Computed values

## three-N-backbonded Ga dangling bond plus OH near the interface between SiO$_{2}$ and the polar faces of Al$_{0.25}$Ga$_{0.75}$N, cation-polar (0001) Al$_{0.25}$Ga$_{0.75}$N/SiO$_{2}$ interface #1, site 0.6 Å into Al$_{0.25}$Ga$_{0.75}$N
HSE06 results
remark: one site in one model; a metastable level; a lower structure may be missing; the passivant also bonds to other atoms; this method missed its lab check
E(+2/+1) − E$_{V}$, with E$_{V}$ of Al$_{0.25}$Ga$_{0.75}$N: 0.38 eV

## V_O + 2H defect close to the Al$_{2}$O$_{3}$/Al$_{0.25}$Ga$_{0.75}$N(0001) interface, 0.8 Å into amorphous Al$_{2}$O$_{3}$ from interface 1 (Ga face, (0001), of Al$_{0.25}$Ga$_{0.75}$N)
HSE06 results
remark: one site in one model; a metastable level; the passivant doesn't stay bonded at the defect; includes a wider rearrangement of the stack; its depth differs with its charge; this method missed its lab check
E(+4/+3) − E$_{V}$, with E$_{V}$ of Al$_{0.25}$Ga$_{0.75}$N: 2.60 eV
E(+3/+2) − E$_{V}$, with E$_{V}$ of Al$_{0.25}$Ga$_{0.75}$N: 0.87 eV